{"formula": "ZrGe", "sg": "Pnma", "case": "(210) surface", "xc": "r²SCAN", "WF [eV]": 4.12}
{"formula": "NiCoMg", "sg": "Amm2", "xc": "r²SCAN", "average volume per atom [Å3/atom]": 13.0}
{"formula": "Pd5TmAs", "sg": "P4/mmm", "xc": "r²SCAN", "K0 [GPa]": 152}
{"formula": "Au5Pd2", "sg": "C2/c", "xc": "r²SCAN", "average volume per atom [Å3/atom]": 16.8}
{"formula": "FeBaF4", "sg": "Cmc2_1", "case": "double counting: following, bands: pbesol, kelvin: 600", "xc": "PBEsol+DMFT at 600 K with no U on the anions", "magnetic-ion contribution to the states at the poorer edge of the DMFT gap (0 if there is no gap or a wide band sets it) [%]": 48}
{"formula": "Cu3SiO4", "sg": "I-42m", "xc": "r2SCAN+U+rVV10", "average volume per atom [Å3/atom]": 10.9}
{"formula": "(110)-oriented Cr2Zr surface", "sg": "Cmcm", "xc": "r²SCAN", "WF [eV]": 3.91}
{"formula": "(100)-oriented In6Ba4O13 surface", "sg": "Iba2", "xc": "r²SCAN", "specific surface energy [J m⁻²]": 0.92}
{"formula": "SrN6", "sg": "Fddd", "xc": "HSE", "theoretical electronic band gap [eV]": 4.96}
{"formula": "Sn2ZnO5", "sg": "Cmcm", "xc": "HSE", "theoretical minimum vertical gap between the valence and conduction bands [eV]": 2.97}
{"formula": "(221)-oriented A15 IrTi3 surface", "xc": "GGA-PBEsol", "WF [eV]": 3.72}
{"formula": "(310)-oriented Zr2MgO5 surface", "sg": "C2/c", "xc": "r²SCAN", "specific surface energy [J m⁻²]": 1.12}